Simulation summary

Compound & Symmetry & Functional & Spread of the superconducting gap over the Fermi surface in r2SCAN, with any correction for spin-orbit coupling [%] & London penetration depth without defects in r2SCAN, with any correction for spin-orbit coupling [nm] & Coherence length without defects in r2SCAN, with any correction for spin-orbit coupling [nm] & Product of λ and the phonons' mean square energy in r2SCAN, with any correction for spin-orbit coupling [meV²] & Logarithmic mean energy of the phonons that couple in r2SCAN, with any correction for spin-orbit coupling [meV] \\
\hline
ZrTiN2 & R-3m & DFT (r2SCAN) & 39 & 36 & 43 & 1182 & 29.7 \\